Calculated properties

GeSi$_{7}$ (P3m1, No. 156), ε$_{biax}$ = -1.5% in the (10-10) plane; GFN1-xTB (tight binding); V/N 21.8 A^3/atom
HgCd$_{2}$ZnSe$_{4}$ (Pmm2, No. 25); rMS-RPBEl; formation energy per atom -0.46 eV atom⁻¹
GeSi$_{5}$C$_{5}$Sn (P3m1, No. 156); BLYP; formation energy per atom 0.26 eV atom⁻¹
Zn3MoO6 (R3), +1% biaxial strain in the (0001) plane; HSE; calculated minimum direct band gap 3.273 eV
AlGaCaS$_{4}$ (P4/nbm, No. 125); GGA-PBEsol; directionally averaged hole effective mass (harmonic mean) 0.753 m_e; polycrystalline shear modulus in the Voigt-Reuss-Hill approximation 26.42 GPa; E$_{VRH}$ 65.80 GPa; elastic stiffness c11 66.31 GPa; elastic stiffness c12 28.31 GPa
NiIrMo$_{2}$ (P4/mmm, No. 123); LDA; density of states within about 0.2 eV of the Fermi energy 0.729 states/eV per atom; average electron speed at the Fermi level 4.084 10⁵ m/s
Hf3ZrIr4As4 (P-43m); r²SCAN; V/N 19.0 A^3/atom
Co$_{3}$Ru$_{2}$ (C2/m, No. 12); MACE-MPA-0 (machine-learned potential); V/N 12.4 A^3/atom
SrB$_{2}$HfO$_{6}$ (R-3c, No. 167); GGA-PBEsol; m$_{e}$* 0.84 m_e
GaPd$_{5}$Zr (P4/mmm, No. 123); SevenNet-0 (machine-learned potential); V/N 16.8 A^3/atom
Sr2Au3Ge (R-3m); HSE (remark: without LO-TO splitting); highest-frequency Γ mode without LO–TO splitting 144 cm^-1
AgLiZr (P4/nmm, No. 129); GGA-PBEsol; V/N 18.1 A^3/atom
AlCsSbH (R3m, No. 160); GGA-PBEsol; elastic stiffness c33 43.70 GPa; elastic stiffness c44 16.15 GPa; ν$_{VRH}$ 0.241; speed of sound (longitudinal, polycrystalline) 3.500 km/s; transverse acoustic velocity v$_{T}$ in polycrystalline form 2.043 km/s; elastic Debye temperature θ$_{D}$ 221.1 K
AgZnPO$_{4}$ (silver zinc phosphate) (I-4, No. 82), ε$_{biax}$ = -1.6% in the (001) plane; r²SCAN; (001) out-of-plane strain 2.624 %
BeCdSSe (Pmm2); GLLB-SC; m$_{e}$* 0.22 m_e
TaNb3C2Sb2 (P3m1); GGA-PBEsol (remark: without LO-TO splitting); highest-frequency Γ mode without LO–TO splitting 627 cm^-1